Calculated properties

CaSiTeO6 (space group P6322), (10-12) surface
functional: DFT (r2SCAN)
VBM depth below vacuum: 6.5 eV

orthorhombic Mg2 Ni1 Sc1 (space group Cmcm)
functional: DFT (r2SCAN)
enthalpy of formation: -0.2 eV atom⁻¹

MgScAlSe4 (space group P4122)
functional: DFT (r2SCAN)
theoretical density: 4.20 g cm⁻³
ΔE vs. competing phases: 42 meV per atom
E_coh: 4.24 eV atom⁻¹

hexagonal Ca2 O4 Pt1 (space group P-62m)
functional: DFT (r2SCAN)
enthalpy of formation: -2.2 eV atom⁻¹

ZnBe2S3 (space group Cc)
functional: DFT (r2SCAN)
shear modulus G: 55 GPa
Young's modulus E: 138 GPa

eta-carbide Mo6Ni6C, (1 1 1) surface, spin polarization neglected
functional: DFT (r2SCAN)
γ_surf: 2.9 J m-2

CaCu2Si2 (space group I4/mmm), (112) surface
functional: DFT (r2SCAN)
work function: 4.3 eV

2H-tantalum(IV) telluride
functional: hybrid DFT (HSE06)
calculated smallest direct gap: 0.43 eV

orthorhombic F4 O2 Pb2 Ti1 (space group Aea2)
functional: DFT (r2SCAN)
theoretical density: 7.85 g cm⁻³
ΔE vs. competing phases: 43 meV per atom
E_coh: 4.94 eV atom⁻¹

tetragonal P2 S3 Sn1 Zn4 (space group I-4m2), (0 0 1) surface
functional: DFT (r2SCAN)
γ_surf: 0.7 J m-2

Fe3Ni (space group Cmmm)
functional: DFT (r2SCAN)
maximum local magnetic moment: 2.86 Bohr magnetons
volume magnetization μ_0M: 2.24 T
abs(P(E_F)): 63 %
magnetic energy difference ΔE = E_other − E_FM (lowest-energy other order): 42 meV per magnetic atom

tetragonal Ga1 Hf1 Sb1 (space group P4/nmm)
functional: r2SCAN+rVV10
theoretical density: 9.77 g cm⁻³
ΔE vs. competing phases: 134 meV per atom
E_coh: 4.57 eV atom⁻¹
N(E_F): 0.68 per eV per atom

ScTi2GeN2 (space group P63/mmc), (10-10) surface
functional: DFT (r2SCAN)
work function: 3.4 eV

orthorhombic N3 Pa1 Sr2 (space group Fddd), neutral N monovacancy (VN)
functional: DFT (r2SCAN)
change in net magnetic moment per vacancy: 0.00 Bohr magnetons

tetragonal Cu1 K7 O24 Ta8 (space group P4mm)
functional: DFT (r2SCAN)
net spin moment: 0.0 μ_B/atom

rhombohedral C3 N1 Th4 (space group R-3m)
functional: DFT (r2SCAN)
net spin moment: 0.0 μ_B/atom

tetragonal Bi4 Br10 Ca12 Se2 Sr1 (space group I4/mmm), Na dopant on a Ca site (NaCa)
functional: r2SCAN, against HSE06's band edges
E_A − E_V: 0.11 eV
distance of the deepest charge transition level from the closer band edge: 0.11 eV

Rb3Sc2AlF12 (space group P31)
functional: DFT (r2SCAN)
enthalpy of formation: -3.8 eV atom⁻¹

orthorhombic B3 Cr1 Ni1 (space group Cmcm)
functional: DFT (r2SCAN)
maximum local magnetic moment: 1.75 Bohr magnetons
volume magnetization μ_0M: 0.00 T
abs(P(E_F)): 0.00 %
magnetic energy difference ΔE = E_other − E_FM (lowest-energy other order): -80.7 meV per magnetic atom

monoclinic Ir1 K3 O5 (space group C2/m)
functional: DFT (r2SCAN)
maximum local magnetic moment: 0.60 Bohr magnetons
volume magnetization μ_0M: 0.00 T
magnetic energy difference ΔE = E_other − E_FM (lowest-energy other order): -11 meV per magnetic atom

L12 MgAl3, N in an interstitial position (N_i)
functional: DFT (r2SCAN)
binding energy E_b of one inserted N atom: 0.87 eV
volume occupied by a single inserted N atom: 12.6 Å3
change in the cell's net magnetic moment due to a single nitrogen interstitial: 0.00 Bohr magnetons

triclinic Ir4 O18 Pb1 Sr5 (space group P1)
functional: DFT (r2SCAN)
maximum local magnetic moment: 0.96 Bohr magnetons
volume magnetization μ_0M: 0.00 T
magnetic energy difference ΔE = E_other − E_FM (lowest-energy other order): -100 meV per magnetic atom

orthorhombic Al1 N4 Sc1 Sr3 (space group Pnna)
functional: r2SCAN+rVV10
theoretical density: 4.31 g cm⁻³
ΔE vs. competing phases: 29 meV per atom
E_coh: 4.97 eV atom⁻¹

GaAlTe2 (space group P63mc)
functional: r2SCAN+rVV10
theoretical density: 4.74 g cm⁻³
ΔE vs. competing phases: 1 meV per atom
E_coh: 3.38 eV atom⁻¹